Simulation summary

crystalline Ti3TaC4 in contact with amorphous ZrO2, with 4.5 interfacial O atoms per nm²; r²SCAN (remark: a learned potential made the glass); metal work function after separation from the dielectric: 5.033 eV
NbNi3/Cd2SeTe(001) Schottky junction; r²SCAN; interfacial energy: 1.02 J m-2
P-31m Ta2N(11-2-1) on P-6m2 InSe(0001); r²SCAN+rVV10; shortest film–substrate distance: 2.54 Å; potential step due to the interface dipole: -0.95 eV
NbB2(0001)/SrZn2P2(0001); r²SCAN+rVV10; shortest film–substrate distance: 2.57 Å; potential step due to the interface dipole: 0.52 eV
interfacial As on Si lattice sites at the Ag(111)/Si(111) contact, 1.95×10¹⁴ atoms/cm²; HSE06 (remark: the reference site may not be converged; an idealized interface; the same calculation in r2SCAN failed its lab check); E(impurity at interface) − E(impurity in bulk Si): -1.08 eV
Pm-3m VRh3(100) on P-6m2 TaN(10-11); r²SCAN+rVV10; work of separation (WoS): 5.09 J m-2; shortest film–substrate distance: 2.37 Å; Φ(VRh3) − Φ(TaN): 0.74 eV
amorphous Nb0.5Sc0.5O1.22N0.52 on GaN; dielectric-dependent PBE0 (remark: a learned potential made the glass); theoretical energy gap of the insulator: 3.661 eV
Re/AlN(0001) Schottky junction; r²SCAN with HSE06 band edges (remark: this method failed its lab check); n-type Schottky barrier height: 2.94 eV; p-type Schottky barrier height: 2.67 eV
Co2MnGe(100)/LaSF(001); r²SCAN+rVV10; shortest film–substrate distance: 2.31 Å; potential step due to the interface dipole: -0.28 eV
Zn(0001)/β-gallia-structured Ga2O3(100) interface; r²SCAN+rVV10; interfacial distance: 2.79 Å
BaAl2O4(0001)/WSe2(0001); r²SCAN+rVV10; work of separation (WoS): 0.43 J m-2; shortest film–substrate distance: 2.93 Å; potential step due to the interface dipole: 0.45 eV
MgO(100)/6H SiC(10-10); r²SCAN+rVV10; interfacial separation energy per unit area: 1.33 J m-2; shortest cross-interface distance d_min: 1.67 Å; interface dipole barrier: -1.33 eV
Si3Ge(110) [diamond structure (100)]/Ba2ZrS4(001); r²SCAN+rVV10; work of separation (WoS): 0.63 J m-2; shortest film–substrate distance: 2.13 Å; potential step due to the interface dipole: 1.73 eV
RhSi/ZnO(0001) Schottky junction; r²SCAN; interfacial energy: 1.04 J m-2
P-4m2 AlInAs2(100) [zincblende (110)] on F-43m CuI(110); r²SCAN+rVV10; interfacial separation energy per unit area: 1.02 J m-2; shortest cross-interface distance d_min: 2.32 Å; interface dipole barrier: 0.32 eV
PdIn/InAlP2(110) Schottky junction; r²SCAN with HSE06 band edges (remark: this method failed a lab check: a barrier's change between two contacts on one III–V crystal; this method failed a lab check: a barrier's change between two nitrides or other such compounds on Si or Ge); n-type Schottky barrier height: 1.24 eV; p-type Schottky barrier height: 0.99 eV